- C9LiNb12S6 in P-31m: DFT-r2SCAN atomic volume 13.8 Å3/atom
- La2O7Po2 in Fd-3m: DFT-r2SCAN atomic volume 15.9 Å3/atom
- BiCsLi2 in P-3m1: r2SCAN+rVV10 atomic volume 31.9 Å3/atom
- Ga2Hf6Lu4N5 in C2/m: DFT-PBEsol atomic volume 15.7 Å3/atom
- GeIrTa in Pnma: DFT-r2SCAN atomic volume 15.4 Å3/atom
- Mg3SSe2 in P63/mmc: DFT-HSE06 atomic volume 19.5 Å3/atom
- C2TiW2 in R-3m: DFT-r2SCAN atomic volume 11.4 Å3/atom
- PbS2 in Pa-3: rev-vdW-DF2 atomic volume 27.6 Å3/atom
- CdGeN2 in I-42d: HSE06+D3 atomic volume 12.7 Å3/atom
- Ag7Bi8CsF32 in P4/mmm: r2SCAN0 atomic volume 15.5 Å3/atom
- NiScZr in P4/mbm: DFT-r2SCAN atomic volume 18.7 Å3/atom
- Ga3Ge5Hf6Si2Te2 in I-4m2: r2SCAN+rVV10 atomic volume 18.6 Å3/atom
- O4SbV in P21/m: r2SCAN+D4 atomic volume 15.6 Å3/atom
- BeSi4O9 in C2: HSEsol atomic volume 11.8 Å3/atom
- NbO3Tl in Fd-3m: DFT-r2SCAN atomic volume 15.2 Å3/atom
- HfK2O8P2 in P-3: r2SCAN+rVV10 atomic volume 15.6 Å3/atom